Calculated properties

At the optB86b-vdW+SOC level, Mo2AlSb3 in P-4m2 shows a total magnetic moment per atom of 0.17 μ_B/atom.

According to vdW-DF-cx, stannite Cu2HgGeTe4 (remark: doubtful: it includes the strain energy of another functional's geometry) has a formation energy per atom of -0.02 eV atom⁻¹.

At the PBEsol level, MgIn4As4Se in R3m (remark: without LO-TO splitting) shows an ω_max(Γ) of 306 1/cm.

According to r2SCAN, Ba4SbI4Cl in Immm has a volumetric mass density of 4.348 g cm⁻³, an average nearest-neighbor distance ⟨d_NN⟩ of 3.424 Å, a lattice constant a of 4.983 Å, a unit-cell parameter b of 9.144 Å, a cell length c of 20.35 Å and a mean bond length at the I site for 3-fold coordination of 3.489 Å.